DFT results

The band of the Si-Cl stretch of Cl bonded to Si (the lower in wavenumber of 2 such; 2 modes per cell) at the reacting site after the step SiH2Cl2(g) → SiH2Cl* + Cl* (at the two atoms of one dimer (bare Si and bare C)) on Si(001)-2×1 with adsorbed H on all spectator sites (2.4 nm² cell) was studied in r2SCAN+rVV10 (remark: not checked against measurements; this method's intensities are noisy on Si and Ge, and weak ones by twofold or more; the product may have lower forms; less sure, as it couples to atoms that were held), where its infrared intensity per cell for polarization perpendicular to the surface equals 17 km/mol. The band of the rock of CH3 bonded to C (mixed with the Hf-N stretch of N bonded to two C and Hf; the 4th highest in wavenumber of 4 such; one mode per cell) at the reacting site after the step O-H* + Hf(NEtMe)4 → O-Hf(NEtMe)3* + HNEtMe on a-SiO2 with 4.1 surface OH sites per nm² (1.5 nm² cell) was studied in r2SCAN+rVV10 (remark: not checked against measurements; one small patch, and a learned potential made the glass; the product may have lower forms), where its infrared intensity per cell for polarization perpendicular to the surface equals 0.0 km/mol. The band of the symmetric N-H stretch of hydrogen-bonded NH2 bonded to Si (one mode per cell) at the reacting site before the step N-MoF5* + N2H4 → N-MoF4(NHNH2)* + HF (earlier: MoF6 binds at N-H and loses F as HF; one surface proton had also moved) on β-Si3N4(0001) with 6.0 NH2 and 6.0 NH per nm² (1.5 nm² cell) was studied in DFT (PBEsol) (remark: not checked against measurements; rough, from few k-points), where its IR intensity per cell summed over both in-plane directions equals 330 km/mol.